According to DD-r2SCAN, an Au$_\text{i}$ center in monoclinic hafnium dioxide (net spin 0 μB at charge +1 and 1 μB at charge 0) (remark: one charge is never the lowest (negative U); the host also self-traps holes; such barriers missed their lab check, and real ones can be far lower) has a nonradiative hole capture barrier in the Marcus approximation, charge state 0 before capture of 2.22 eV.
At the DD-r2SCAN level, a Cr$_\text{Ga}$ center in β-gallia (on the Ga site with 6 O neighbours at a mean 2.00 Å, net spin 1 μB at charge +2 and 2 μB at charge +1, in a metastable form at charge +2) (remark: may be a broken-symmetry spin state; the carrier changes its orbital on the way; such barriers missed their lab check, and real ones can be far lower) shows an E$_b$ (Marcus), electron capture, q = +2 of 2.34 eV.
At the r²SCAN level, a C$_\text{i}$ center in aluminum nitride (net spin 0 μB at charge +2 and 1 μB at charge +1, in a metastable form at charge +2) (remark: other motions may carry the capture; the carrier changes its orbital on the way; one vibration describes it poorly; such barriers missed their lab check, and real ones can be far lower) shows an E$_b$ (Marcus), electron capture, q = +2 of 0.87 eV.
According to HSE, a Cu$_\text{C}$ center in cubic carbon (space group Fd$\bar{3}$m) (net spin 2 μB at charge -1 and 1 μB at charge -2) (remark: the carrier changes its orbital on the way; such barriers missed their lab check, and real ones can be far lower) has an E$_b$ (Marcus), electron capture, q = -1 of 2.26 eV.
At the HISS level, the (F$_\text{i}$ + Au$_\text{Si}$) complex in silicon (net spin 1 μB at charge +1 and 2 μB at charge 0) (remark: it has rearranged away from the named sites; the spin is unsure; such barriers missed their lab check, and real ones can be far lower) shows an E$_b$ (Marcus), electron capture, q = +1 of 1.38 eV and a nonradiative hole capture barrier in the Marcus approximation, charge state 0 before capture of 0.29 eV.
According to DD-r2SCAN, a Si$_\text{N}$ center in gallium(III) nitride (net spin 1 μB at charge +2 and 2 μB at charge +1, in a metastable form at charge +1) (remark: it has rearranged away from the named sites; one charge is never the lowest (negative U); the same atoms are lower as another defect; such barriers missed their lab check, and real ones can be far lower) has an E$_b$ (Marcus), electron capture, q = +2 of 0.05 eV, a classical barrier for hole capture at charge state +1 (configuration-coordinate diagram) of 2.38 eV and a nonradiative hole capture barrier in the Marcus approximation, charge state +1 before capture of 1.03 eV.
According to HSE, a Pt$_\text{Ge}$ center in germanium (net spin 0 μB at charge 0 and 1 μB at charge -1) (remark: the spin is unsure; other motions may carry the capture; the carrier changes its orbital on the way; such barriers missed their lab check, and real ones can be far lower) has a nonradiative hole capture barrier in the Marcus approximation, charge state -1 before capture of 0.24 eV.
At the r²SCAN level, Sb on Si's site in β-Si3N4 (space group P63/m) (net spin 0 μB at charge +1 and 1 μB at charge 0) (remark: one charge is never the lowest (negative U); such barriers missed their lab check, and real ones can be far lower) shows an E$_b$ (Marcus), electron capture, q = +1 of 0.26 eV, a classical barrier for hole capture at charge state 0 (configuration-coordinate diagram) of 0.57 eV and a nonradiative hole capture barrier in the Marcus approximation, charge state 0 before capture of 0.48 eV.
At the r²SCAN level, a Vac$_\text{O}$ center in bixbyite indium sesquioxide (space group Ia$\bar{3}$) (net spin 0 μB at charge +2 and 1 μB at charge +1) (remark: one charge would lose its carrier to a band; the host also self-traps holes; from an extrapolated curve; such barriers missed their lab check, and real ones can be far lower) shows a nonradiative hole capture barrier in the Marcus approximation, charge state +1 before capture of 1.19 eV.
At the HSE level, an Os$_\text{Zr}$ center in baddeleyite (zirconium oxide) (net spin 0 μB at charge -2 and 1 μB at charge -3, in a metastable form at charge -2) (remark: a lower electronic state was found; one charge is never the lowest (negative U); the host also self-traps holes; such barriers missed their lab check, and real ones can be far lower) shows a nonradiative hole capture barrier in the Marcus approximation, charge state -3 before capture of 2.00 eV.
According to DD-r2SCAN, a Hg$_\text{Si}$ center in 4H-silicon carbide (on the hexagonal site of Si, net spin 2 μB at charge 0 and 1 μB at charge -1) (remark: such barriers missed their lab check, and real ones can be far lower) has a nonradiative hole capture barrier in the Marcus approximation, charge state -1 before capture of 0.71 eV.
At the HISS level, a Vac$_\text{Si}$ center in sinoite (disilicon dinitride oxide) (net spin 0 μB at charge 0 and 1 μB at charge -1, in a metastable form at charge 0) (remark: a lower electronic state was found; one charge is never the lowest (negative U); the carrier changes its orbital on the way; one vibration describes it poorly; such barriers missed their lab check, and real ones can be far lower) shows an E$_b$ (Marcus), electron capture, q = 0 of 1.30 eV, a classical barrier for hole capture at charge state -1 (configuration-coordinate diagram) of 0.38 eV and a nonradiative hole capture barrier in the Marcus approximation, charge state -1 before capture of 0.12 eV.
According to DD-r2SCAN, an Ag$_\text{Ti}$ center in rutile titania (net spin 1 μB at charge 0 and 0 μB at charge -1, in a metastable form at charge 0) (remark: the spin is unsure; depends on the cell's size; the host also self-traps holes; such barriers missed their lab check, and real ones can be far lower) has a nonradiative hole capture barrier in the Marcus approximation, charge state -1 before capture of 0.00 eV.
According to r²SCAN, the (Vac$_\text{O}$ + Zn$_\text{Ga}$) complex in monoclinic IGZO (space group P2/m) (with its cations ordered, on the O site with 2 Ga + 2 Zn neighbours at a mean 1.99 Å, net spin 1 μB at charge 0 and 0 μB at charge -1) (remark: one charge is never the lowest (negative U); one charge would lose its carrier to a band; from an extrapolated curve; such barriers missed their lab check, and real ones can be far lower) has an E$_b$ (Marcus), electron capture, q = 0 of 0.28 eV and a nonradiative hole capture barrier in the Marcus approximation, charge state -1 before capture of 0.24 eV.
According to r²SCAN, a vacancy of O next to a vacancy of Si in alpha-quartz SiO2 (space group P3221) (net spin 0 μB at charge +2 and 1 μB at charge +1, in a metastable form at charge +2) (remark: a lower electronic state was found; it has rearranged away from the named sites; one charge is never the lowest (negative U); an unsure charge correction; other motions may carry the capture; the carrier changes its orbital on the way; one vibration describes it poorly; less sure for a partly filled level; one charge would lose its carrier to a band; from an extrapolated curve; such barriers missed their lab check, and real ones can be far lower) has an E$_b$ (Marcus), electron capture, q = +2 of 0.81 eV.
According to HSE, an Ir$_\text{Al}$ center in α-aluminium oxide (net spin 2 μB at charge -2 and 1 μB at charge -3) (remark: one charge is never the lowest (negative U); the spin is unsure; one vibration describes it poorly; from an extrapolated curve; such barriers missed their lab check, and real ones can be far lower) has an E$_b$ (Marcus), electron capture, q = -2 of 0.26 eV and a nonradiative hole capture barrier in the Marcus approximation, charge state -3 before capture of 1.52 eV.
According to HSE, Mn on La's site in hexagonal La2O3 (space group P-3m1) (net spin 3 μB at charge +1 and 4 μB at charge 0, in a metastable form at charge 0) (remark: one charge is never the lowest (negative U); such barriers missed their lab check, and real ones can be far lower) has an E$_b$ (Marcus), electron capture, q = +1 of 0.64 eV.
At the r²SCAN level, a H$_\text{i}$ center in monoclinic ordered Hf$_{0.5}$Zr$_{0.5}$O$_2$ (space group Pc) (net spin 0 μB at charge +1 and 1 μB at charge 0) (remark: one charge is never the lowest (negative U); the host also self-traps holes; from an extrapolated curve; such barriers missed their lab check, and real ones can be far lower) shows a nonradiative hole capture barrier in the Marcus approximation, charge state 0 before capture of 2.49 eV.
According to DD-r2SCAN, a Vac$_\text{O}$ center in hafnon (hafnium orthosilicate) (net spin 0 μB at charge 0 and 1 μB at charge -1) (remark: one charge is never the lowest (negative U); the carrier changes its orbital on the way; such barriers missed their lab check, and real ones can be far lower) has an E$_b$ (Marcus), electron capture, q = 0 of 0.00 eV.